DFT results

[WC] orthorhombic ScCoB2 in Amm2 (remark: doubtful: it includes the strain energy of another functional's geometry): formation energy = -0.34 eV/atom